Simulation summary

| formula | space group | system | theory | remark | result |
|---|---|---|---|---|---|
| WMo₈ | I4/mmm, tetragonal | (100) slab, t_film = 9.4 Å | r2SCAN+SOC | - | density of states within about 0.2 eV of the Fermi energy 0.934 states/eV per atom |
| Rb3K2CuAsP | R3m | - | GGA-PBEsol | - | shear sound speed (polycrystalline) 1.632 km/s; Debye temperature from elastic constants 172.8 K |
| Pt4Cu | I4/m | (110) surface, 12.9 Å film | HSE | doubtful: it includes the strain energy of another functional's geometry | surface energy γ 2.29 J m⁻² |
| LuB₂C₂ | P4/mbm, tetragonal | - | GGA-PBEsol | - | density of states within about 0.4 eV of the Fermi energy 0.149 states/eV per atom |
| ScHf₂N₃ | P3̄m1, trigonal | (101̄0) slab, t_film = 8.2 Å | HSE | doubtful: it includes the strain energy of another functional's geometry | surface energy γ 3.08 J m⁻² |
| ZrTaAg | P4/nmm, tetragonal | - | r²SCAN | - | E_form -0.05 eV/atom |
| Sr₃CaZn₄O₈ | Pm, monoclinic | - | GGA-PBEsol | - | electron effective mass 0.31 mₑ |
| CdHg3S2Te2 | R3m | (11-20) surface, 6.6 Å film | HSE | - | calculated direct gap Eg,dir 1.660 eV |
| Ta₄ZnGaC₂ | P6̄m2, hexagonal | - | SevenNet-l3i5 (machine-learned potential) | without LO-TO splitting | highest Γ-point phonon frequency 592 cm-1 |
| Y₅Rh₂Pd | Fmmm, orthorhombic | neutral Nᵢ center, 32-site supercell | r²SCAN | - | maximum host-atom displacement 0.115 Å |
| SrPtSb | P6̄m2, hexagonal | - | r2SCAN+SOC | - | density of states within about 0.2 eV of the Fermi energy 0.484 states/eV per atom; ⟨vF⟩ 6.172 10⁵ m/s |
| CaTl₃ | Pm3̄m, cubic | (111) slab, t_film = 11.0 Å | DFT-LDA | doubtful | density of states within about 0.2 eV of the Fermi energy 0.762 states/eV per atom |
| LaPdGa₂Si | Imm2, orthorhombic | (100) slab, t_film = 8.4 Å | HSE | doubtful: it includes the strain energy of another functional's geometry | surface energy γ 1.22 J m⁻² |
| In₂Te | P3̄m1, trigonal | - | WC | - | density of states within about 0.2 eV of the Fermi energy 0.299 states/eV per atom; ⟨vF⟩ 7.658 10⁵ m/s |
| PdCo₂NiGe₂ | P3m1, trigonal | (112̄0) slab, t_film = 6.0 Å | GGA-PBEsol | - | electron work function 4.83 eV |
| MgYAl | P6̄2m, hexagonal | (101̄0) slab, t_film = 19.0 Å | GGA-PBEsol | - | density of states within about 0.2 eV of the Fermi energy 0.610 states/eV per atom |
| Pt₂Al₃ | P3̄m1, trigonal | Zn_Pt center, with 5.56% zinc | r2SCAN+SOC | - | density of states within about 0.4 eV of the Fermi energy 0.160 states/eV per atom |
| Au₄Ag₄Sn | I4/mmm, tetragonal | neutral V_Au center, 27-site supercell | HISS | - | density of states within about 0.4 eV of the Fermi energy 0.225 states/eV per atom |
| CrCu₈ | I4/mmm, tetragonal | (001) slab, t_film = 3.6 Å | r²SCAN | - | magnetic moment per atom 0.51 μB per atom |
| RbHS | P2₁/m, monoclinic | neutral V_H center, 36-site supercell | B1WC | doubtful: differences from other cells or methods may come from unequal k-meshes, smearings or other settings | largest atomic spin magnetic moment 0.502 μB |
| V₃WAl₂C₂ | P3m1, trigonal | - | GGA-PBEsol | - | mean atomic volume 12.1 Å^3/atom |
| Sc2NiIn2Sn4 | Cmmm | (100) surface, 8.5 Å film | HSE | - | density of states within about 0.2 eV of the Fermi energy 0.504 states/eV per atom |
| In5Cl3I2 | C2/m | (010) surface, 7.2 Å film | r²SCAN | doubtful: the cell's symmetry or starting geometry may have kept it from a lower structure | IP 5.35 eV |
| NiBi₂F₈ | - | neutral V_Bi center in a sheet, 33-site supercell | HISS | - | calculated gap between the highest occupied and lowest unoccupied levels 1.678 eV; M_tot per cell 7 μB; largest atomic spin magnetic moment 2.343 μB |
| Co₂AlSi₂ | P3̄m1, trigonal | Ga_Co center, 1 out of 12 | AM05 | doubtful: it includes the strain energy of another functional's geometry | substitution energy 2.51 eV |
| RuCu4Al5 | Cm | neutral Al vacancy (next to 5 Al, 4 Cu and 2 Ru), 30-atom cell, from the pure elements | PET-OMat-S (machine-learned potential) | - | formation enthalpy 2.03 eV |
| Ir₃Ni₅Si₈ | Cm, monoclinic | neutral V_Si center (site 5 of 6), 32-site supercell | HSE | - | density of states within about 0.4 eV of the Fermi energy 0.204 states/eV per atom |
| CoCuSnBi | P3m1, trigonal | neutral V_Cu center, 36-site supercell | HSEsol | - | density of states within about 0.4 eV of the Fermi energy 0.453 states/eV per atom |
| TiGeO₄ | I4₁md, tetragonal | neutral V_Ti center, 48-atom host supercell, chemical potentials taken from the elemental phases | SevenNet-0 (machine-learned potential) | - | formation enthalpy 14.50 eV |
| epsilon-FeSi | P213 | Cu substituting for Si, 1 in 16 | HLE17 | doubtful: the moment doesn't fit the electron count, so bands are partly filled on this k-mesh | calculated gap between the highest occupied and lowest unoccupied levels 0.000 eV |
| Cu₂SiTe₃ | Cc, monoclinic | (010) slab, t_film = 12.5 Å | DFT-LDA | doubtful | electron work function 5.01 eV |
| corundum-type Ti₂O₃ | - | F_O center, with 4.17% fluorine | r²SCAN | - | a-axis length 5.105 Å; lattice parameter c 13.80 Å; doped-site bond distance d_avg, averaged over the 4 nearest neighbours 2.175 Å; relative change in volume per atom 0.669 % |